## CuMn3O8 (R-3m)
r2SCAN+U results
N(EF): 0.031 per eV per atom

## Mo₃InTe₃ (P6₃/m)
r2SCAN+rVV10 results
N(EF): 0.062 per eV per atom

## SnSc₄SbO (Cmcm)
r²SCAN results
N(EF): 0.61 per eV per atom

## Ta₁₀SeS₃ (P4mm)
r2SCAN+rVV10 results
N(EF): 0.46 per eV per atom

## In₂La₅Se₂ (Cmce)
r2SCAN+rVV10 results
N(EF): 0.84 per eV per atom

## Zn₂RuZr (Pmmn)
r²SCAN results
N(EF): 0.54 per eV per atom

## Sr₂RbF₆ (Fmmm)
r²SCAN results
N(EF): 0.25 per eV per atom

## Fe₈HfY₃ (R3m)
r²SCAN results
N(EF): 0.62 per eV per atom

## Sc₃CS₂ (Immm)
r²SCAN results
N(EF): 0.28 per eV per atom

## NpCaP₂ (R3̄m)
r²SCAN results
N(EF): 0.30 per eV per atom

## Ta₂CSe₂ (R3̄m)
r2SCAN+rVV10 results
N(EF): 0.18 per eV per atom

## Al₂CuGd (Cmmm)
r²SCAN results
N(EF): 0.44 per eV per atom